Simulation summary

zirconium disilicide (space group Cmcm), self-supporting film (orientation (110), thickness 1.91 nm), 32-layer slab, Si-terminated on both sides, outermost Si–Si interlayer spacing 0.37 Å before relaxation, transport along [001] at 300 K
functional: r2SCAN meta-GGA
remark: not checked against measurements
ballistic conductance per width: 5.64 G₀/nm
ballistic conductance per cross-sectional area: 0.229 ×10¹⁵ S/m²
ratio to the bulk's ballistic conductance per area: 0.611
ratio to the bulk's conductivity (at the same constant relaxation time): 0.328

tantalum nitride (space group Fm-3m), self-supporting film (orientation (100), thickness 1.76 nm), 8-layer slab at 300 K, current in the [011] direction
functional: PBEsol + non-self-consistent spin-orbit coupling on rescaled r2SCAN geometries
remark: not checked against measurements
ballistic conductance per width: 26.5 G₀/nm
ballistic conductance per cross-sectional area: 1.17 ×10¹⁵ S/m²
ratio to the bulk's ballistic conductance per area: 0.745
ratio to the bulk's conductivity (at the same constant relaxation time): 0.609

purple plague (space group Fm-3m), self-supporting film (orientation (100), thickness 2.9 nm), 19 atomic layers, Al-terminated on both sides, T = 300 K, transport along [011]
functional: r2SCAN meta-GGA
remark: not checked against measurements
ballistic conductance per width (Fermi level shifted by -0.2 eV): 26.9 G₀/nm
ballistic conductance per width (Fermi level shifted by -0.1 eV): 26.7 G₀/nm
ballistic conductance per width (Fermi level shifted by +0.1 eV): 26.8 G₀/nm
ballistic conductance per width (Fermi level shifted by +0.2 eV): 23.7 G₀/nm

titanium disilicide (space group Fddd), self-supporting film (orientation (010), thickness 1.24 nm), at 300 K with current in the [10-1] direction, ordered nitrogen adatoms on the upper surface at 4.9 per nm², 18 atomic planes, both surfaces ending in silicon and cut 0.72 Å above the nearest underlying titanium plane, axes a, b, c in order of increasing length
functional: PBEsol on rescaled r2SCAN geometries
remark: not checked against measurements; partly reconstructed from the ideal cut
ballistic conductance per width (Fermi level shifted by -0.2 eV): 5.97 G₀/nm
ballistic conductance per width (Fermi level shifted by -0.1 eV): 5.71 G₀/nm
ballistic conductance per width (Fermi level shifted by +0.1 eV): 5.84 G₀/nm
ballistic conductance per width (Fermi level shifted by +0.2 eV): 6.16 G₀/nm

niobium phosphide (space group I4_1md), self-supporting film (orientation (112), thickness 0.66 nm), [1-10] transport at 300 K, asymmetrically terminated film of 6 atomic planes, Nb-terminated top side decorated with ordered H adatoms at an areal density of 3.4 nm⁻²
functional: PBEsol on rescaled r2SCAN geometries
remark: not checked against measurements
ballistic conductance per width (Fermi level shifted by -0.2 eV): 1.78 G₀/nm
ballistic conductance per width (Fermi level shifted by -0.1 eV): 2.22 G₀/nm
ballistic conductance per width (Fermi level shifted by +0.1 eV): 3.88 G₀/nm
ballistic conductance per width (Fermi level shifted by +0.2 eV): 3.88 G₀/nm